Calculated properties

We ran rev-vdW-DF2 on BaSn$_{2}$SrTe$_{4}$ [P2/m, #10] and found that its ΔE$_{f}$ is -1.0 eV/atom.
When Se$_{2}$Sr [C2/m, #12] is calculated with PBEsol (remark: doubtful: the k-mesh, or the interpolation on it, may be too coarse), the calculated electronic band gap is 0.0 eV.
When Ga$_{3}$Ge [Fm$\bar{3}$m, #225] is calculated with r2SCAN+rVV10, the mean atomic volume is 18 A^3/atom.
When MoSi$_{6}$VW [Fmm2, #42] is calculated with vdW-DF-cx, the N(E) within ~0.2 eV of E$_{F}$ is 0.327 states/eV per atom.
When InLuOY$_{2}$ [P4/mmm, #123] is calculated with PBEsol, the N(E) within ~0.2 eV of E$_{F}$ is 0.589 states/eV per atom, the polycrystalline shear modulus in the Voigt-Reuss-Hill approximation is 53.54 GPa, the Young's modulus E in the Hill approximation is 134.1 GPa, the C11 is 161.8 GPa, the C12 is 38.96 GPa and the C13 is 59.59 GPa.
When GaIn$_{5}$N$_{6}$ [P31m, #157] is calculated with GW (G0W0 from HSE06), the calculated lowest direct bandgap is 0.854 eV.
When Cu$_{2}$HfZr [P4mm, #99] is calculated with RPA@r2SCAN, the ΔE$_{f}$ is -0.1 eV/atom.
We ran HSE06 on CCdN$_{2}$ [R$\bar{3}$m, #166] (-0.8% isotropic strain within the (11$\bar{2}$0) plane) and found that its calculated lowest direct bandgap is 3.667 eV, its ΔE vs. the undeformed cell is 1.105 meV/atom and its half-trace of the in-plane stress tensor (compression negative) is -1.512 GPa.
We ran PBEsol on AlCo$_{2}$Fe [Fm$\bar{3}$m, #225] (-3% biaxial strain parallel to (001), zero out-of-plane strain) (remark: without LO-TO splitting) and found that its highest-frequency Γ mode without LO–TO splitting is 399 cm^-1.
When Ti2IrSi5 [C222] is calculated with rev-vdW-DF2, the N(E) within ~0.2 eV of E$_{F}$ is 0.479 states/eV per atom.
We ran HSE06 on BaCdIn$_{3}$ [I$\bar{4}$m2, #119] (under uniaxial strain of -2% in the [100] direction) and found that its N(E) within ~0.2 eV of E$_{F}$ is 0.250 states/eV per atom, its ΔE vs. the undeformed cell is 2.415 meV/atom and its uniaxial tensile stress (negative in compression) is -1.296 GPa.
When IrMgMnZr [F$\bar{4}$3m, #216] is calculated with r²SCAN, the magnetic moment is 1.0 μ_B/atom.